DFT results

r2SCAN predicts that tetragonal BaCoIrAs2 (No. 119) has a ρλ along the worst axis of 35.1 ×10⁻¹⁶ Ω m².